Calculated properties

reaction Rh(C2H4)2(acac)* + H* → Rh(C2H4)2* + Hacac* on Rh(100), Hacac: acetylacetone (enol), acac: acetylacetonate by rev-vdW-DF2 (remark: this method missed its lab check; the saddle is only one stage's, and another may be higher; DFT didn't follow the whole path) → activation energy Ea (reference: reactants adsorbed separately) 1.21 eV
the reaction Ir(EtCp)(chd)* + O* → Ir(cyclo[C(CHCH3)CHCHCHCH])(chd)* + OH* on Ir(111) precovered with 7.4 O per nm², 1.61 nm² cell, chd: 1,3-cyclohexadiene by rev-vdW-DF2 (remark: this method missed its lab check on clean surfaces' barriers; includes a transfer of charge that depends on the cell, and is probably overstated; an adsorbed state may be short-lived) → activation energy Ea (reference: reactants adsorbed separately) 0.97 eV